DFT results

splitting of SiF₃–CH₃ (a cluster mimicking low-k organosilica) at the Si–C bond by F⁻ in water, 4 further explicit waters, etchant at 1 mol/L, associative path by LC-ωPBE-D3(BJ)/SMD//B3LYP-D4 (remark: this method missed its lab check; no saddle was found, so a constrained structure stands in for it; in ωB97M-V/SMD it lies below a neighboring minimum, so is no barrier from that side) → ΔG_TS1 relative to the sum of the isolated reactants (Si–F bond making, T = 25 °C) 31.0 kJ mol⁻¹
amorphous ternary oxide containing gallium and zinc in a mole ratio of 1 to 5, O atom (bonded to 1 Ga and 3 Zn; 2.97 Å from the defect) at interstitial H (charge +1; as a hydroxyl; nearest metals Zn at 2.4 Å, Zn at 2.6 Å, Zn at 2.6 Å, Zn at 3.0 Å and Ga at 3.0 Å) by LAK on r²SCAN geometries (remark: such values missed their lab check; a learned potential made the glass) → C_Q (e²qQ/h) of ¹⁷O -1.82 MHz
cubic Rh in Fm3̄m, no. 225, Ru substituting for Rh at the (111) coherent twin boundary by DFT-r2SCAN (remark: this method missed its lab check) → Δγ per 1% of sites (dilute random solution estimate) -3.1 mJ/m²
gas-phase reaction Ru(C2H5)Cp(CO)2 + Si(NH2)4 → Ru(NHSi(NH2)3)(C2H5)(CO)2 + CpH, second reactant: a molecular model of an amino group; surface modeled: silicon nitride by transition-state theory with Eckart tunneling on ωB97M-V//ωB97X-D3(BJ) (remark: not checked against measurements; another of the model's groups binds in the highest saddle, which may lie too low) → log10 of the fraction of collisions leading to reaction at 100 °C (high-pressure limit) -21.5, log10 of the fraction of collisions leading to reaction at 200 °C (high-pressure limit) -18.5, log10 of the fraction of collisions leading to reaction at 300 °C (high-pressure limit) -16.5, log10 of the fraction of collisions leading to reaction at 400 °C (high-pressure limit) -15.1
otherwise clean Si(001)-2×1 under +1.5% in-plane strain, reaction PH2* → PH* + H* (decomposition of an adsorbed fragment; the group's H moves to a surface Si atom that is two bonds from its site, and its P atom bonds to a surface Si atom that is bonded to its site) at the two atoms of one dimer (Si-PH2 and Si-H), 2.44 nm² cell by HSE06-D3(BJ)//r²SCAN+rVV10 (remark: r2SCAN+rVV10 missed its lab check on barriers; a bare dimer is flat rather than buckled in some state; a spin crossing wasn't calculated; on this stretched face a flat dimer may be lower) → activation energy E_a 1.01 eV, ΔE‡_rev 1.21 eV
elementary step *SiCl → *Cl + *Si on Ni(111) by RPBE//rev-vdW-DF2 → transition-state energy relative to the adsorbed reactant 0.92 eV
gaseous SnMe2Br, name: bromodimethyltin by ωB97X-D3(BJ) → distance from the tin centre to a ligand carbon atom 2.149 Å, distance between the tin and bromine atoms 2.493 Å, θ_Br-Sn-C 104 °, angle C-Sn-C 111 °
isolated neutral Se–La atom pair, lowest electronic state found, spin-unrestricted by scalar-relativistic LDA (remark: unlike r2SCAN's) → difference between the numbers of majority- and minority-spin electrons at 1.1 Å 1
gas-phase GeH₂(SiH₃) fragmenting into GeH(SiH₃) and atomic hydrogen by ωB97M-V//ωB97X-D3(BJ) (remark: not checked against measurements) → BDE at 0 K 2.49 eV
the gas-phase dissociation HNiPr2⁺ → CH3CHNHCH(CH3)2⁺ + CH3, parent molecule: diisopropylamine by ωB97M-V//ωB97X-D3(BJ) (remark: not checked against measurements) → dissociation energy at 0 K 0.77 eV
formation of W(NH₂O)(OH)Cl₂ from WO₂Cl₂ and NH₃ via gas-phase addition by ωB97X-D3(BJ) → entropy of the singlet transition state for step 2 of 2 relative to the separated reactants at 298 K and 1 bar -147.3 J/(mol K), change in zero-point energy from the free reactants to the transition state of step 2 of 2 on the singlet surface 4.8 kJ mol⁻¹
O-vacancy defect with both H and F introduced, close to the am-SiO₂/am-InGaZnO₄ interface in model 2, 1.2 Å into the amorphous InGaZnO4 from interface 1 by DFT-r2SCAN (remark: one site in one model; shallow levels aren't counted) → stable charge state across the a-InGaZnO₄ band gap 2 e
diamond-cubic Ge in Fd-3m, Mn on Ge's site, net spin 3 μB at charge 0 and 4 μB at charge -1 by DD-r²SCAN (remark: may be a broken-symmetry spin state; depends on the cell's size) → configuration coordinate displacement ΔQ for the 0/-1 transition 1.91 amu^½ Å, maximum ionic displacement between the 0 and -1 charge states 0.07 Å
gaseous TeMeF by PBE0-D3(BJ) → d(Te-C), centre to ligand 2.116 Å, d(Te-F), centre to ligand 1.916 Å, intrinsic atomic orbital (IAO) charge of the central Te atom 0.70 e, Bader charge of the central Te atom 0.87 e
HfO₂(1̄11) (monoclinic, clean surface), ordered monolayer of the phosphonic acid C2H7O3P (R-PO(OH)2 → RPO3H* + H*, R = ethyl, H* on a surface anion), 4.58 molecules per nm², 2 per cell by rev-vdW-DF2 (remark: this kind of calculation missed its lab check; such changes were mostly too negative; a proton has passed between the heads, so the equation gives their average form) → surface-dipole contribution to the work function change on coating (vacuum-level step, no band bending) -1.36 eV
4H-SiC, Cᵢ, 4H polytype, charge 0, spin 1, about Cs symmetry, nucleus: C with 1 C at 1.36 Å and 2 Si at 1.78 Å, part of the defect, 1.36 Å from the atom with the most spin by DFT-HSE06 → ¹³C isotropic hyperfine parameter a_iso 12.0 MHz, ¹³C anisotropic hyperfine parameter b (A∥ = a + 2b) 24.3 MHz, spin density integrated over the atom's Voronoi cell 0.649 electrons, s contribution to the site's PAW-sphere spin magnetisation 0.014 electrons, l = 1 component of the spin population in the atom's PAW sphere 0.325 electrons
the reaction CH3C(CH)C(CH2)CH3* + O* → CH3C(C)C(CH2)CH3* + OH* on Ru(10-15) by optB88-vdW//rev-vdW-DF2 (remark: the same calculation in rev-vdW-DF2 missed its lab check) → E_a relative to separately adsorbed reactants 1.04 eV
Si-terminated tetragonal WSi₂(112) with one W atom 3.1 Å below the surface replaced by Cu by rev-vdW-DF2 (remark: this method missed its lab check on pure metals) → reaction energy ΔE for host + Cu(s) → Cu-substituted host + W(s) 1.87 eV, E_seg (vs. equivalent site 5.1 Å deep, negative when this site is preferred) -0.46 eV
gas-phase dissociative ionization e⁻ + Te(tBu)2 → Te(tBu) + tBu⁺ + 2 e⁻ by B2GP-PLYP-D3(BJ)//ωB97X-D3(BJ) (remark: not checked against measurements) → thermochemical threshold at 0 K 8.64 eV
blue gold (AuIn₂), r2SCAN structure by HSE06 + Boltzmann transport with a constant mean free path (remark: not checked against measurements) → transverse orbital magnetoresistance ratio averaged over three axes for field times mean free path of 100 T nm 1.1 %, transverse orbital magnetoresistance ratio averaged over three axes for field times mean free path of 1000 T nm 31 %, longitudinal orbital magnetoresistance Δρ/ρ at Bℓ = 100 T nm, averaged over three axes 0.71 %, longitudinal orbital magnetoresistance Δρ/ρ at Bℓ = 1000 T nm, averaged over three axes 18 %
CH3 adsorbed on Ir(111), with a quarter layer of O in fcc hollows (2×2), coverage 0.98 per nm², intact by r²SCAN+rVV10 → E_def,surf 0.08 eV, adsorbate deformation energy 0.30 eV, interaction energy of the deformed adsorbate and surface -2.65 eV, E_c^nl contribution to E_ads -0.21 eV, change in zero-point energy upon adsorption 0.18 eV, maximum adsorbate vibrational wavenumber (harmonic approximation) 3119 cm-1
HfO₂ (polar orthorhombic, No. 29) doped with Sc on 3.12% of cation sites and F on 1.56% of anion sites, stress-free, one quasi-random Hf31ScO63F cell, uniform polarization reversal through the tetragonal structure by r²SCAN+rVV10 → transition-state cell volume normalized per cation site 33.13 Å3, calculated E_g (at the transition state) 5.21 eV
wurtzite AlN alloyed with Zn at 4.17% of the metal sites and O at 4.17% of the non-metal sites, stress-free, one quasi-random Al46Zn2N46O2 cell by DFT-HSE06 (remark: not checked against measurements) → a-axis lattice parameter 3.110 Å, unit-cell edge c 4.978 Å
first transition state in the aqueous cleavage of the Si-H bond of Si-H on the dimer of a nine-atom cage cut from Si(100) and capped with H (a cluster model of silicon) by OH⁻, 3 further explicit waters, etchant at 1 mol/L, associative path; at this point: Si-O forms by B3LYP-D4/C-PCM → Si-H bond distance (bond to the leaving group) 1.484 Å, magnitude of the imaginary wavenumber 115 cm-1, incipient Si–O bond length 2.387 Å, ∠(incoming group···central atom–leaving group) 80 °